NaOH·H2O (Pbca): theory against experiment

Density. Calculations give 1.8 g/cm³ with r²SCAN, 1.89 g/cm³ with r2SCAN+rVV10 and 1.839 g/cm³ with HSE06+D3. Measurements give 1710 kg/m³, or 1.71 g/cm³ and 1.72 g/cm³ (orthorhombic).

Formation energy. Calculations give -1.259 eV/atom with r²SCAN and -1.298 eV/atom with r2SCAN+rVV10. Measurements give -732.7 kJ/mol for NaOH(H2O), or -1.266 eV/atom (formation enthalpy, 298 K), -175.56 kcal/mol for NaOH(H2O), or -1.2688 eV/atom (formation enthalpy, 298.15 K) and -175.4 kcal/mol for NaOH(H2O), or -1.268 eV/atom (formation enthalpy).